Simulation summary

Compound, Symmetry, Case, Theory, Phonon contribution to the basal-plane electrical resistivity at 300 K [micro-ohm cm], Phonon-limited resistivity along the c axis at 300 K [micro-ohm cm], Electron-phonon coupling strength λ, 300 K electron mean free path [nm]
trigonal Hf1 N4 Nb2 Ta1, P3m1, -, DFT-r2SCAN, 27.53, 147.4, 0.297, 8.689
rhombohedral Al1 Ni2 Sr1, R-3m, -, DFT-r2SCAN, 9.635, 73.28, 0.274, 9.682
hexagonal As1 C2 S1 Zr4, P-6m2, in the unit cell of Zr4AsN2S, DFT-PBEsol, 22.39, 49.16, 0.331, 7.158
NiCo2SiGe, P-6m2, at 6 GPa, DFT-PBEsol, 11.58, 21.39, 0.201, 8.408
ZrTi2TaGe2, P4mm, -, DFT-r2SCAN, 25.70, 67.52, 0.384, 4.391
hexagonal Al4 Ru1, P-6m2, -, DFT-PBEsol, 7.685, 8.464, 0.413, 12.46
tetragonal Ca1 Rh2 Sc1, P4/mmm, in the unit cell of CaYRh2, DFT-PBEsol, 4.652, 5.173, 0.110, 29.14
tetragonal Ir1 Pt1, I4_1/amd, -, DFT-PBEsol, 5.977, 11.87, 0.331, 8.583
LaAuAl, P-62m, on the lattice of LaNiAl, DFT-PBEsol, 53.44, 22.68, 0.152, 12.32
NiAgIn4, P4/mmm, -, DFT-r2SCAN, 6.936, 9.682, 0.326, 14.92
hexagonal Cu2 I1 La2, P-6m2, -, DFT-r2SCAN, 63.47, 1112, 0.560, 2.928
tetragonal Ag1 Al5 Ni4, P4/mmm, -, DFT-r2SCAN, 6.609, 9.132, 0.285, 16.86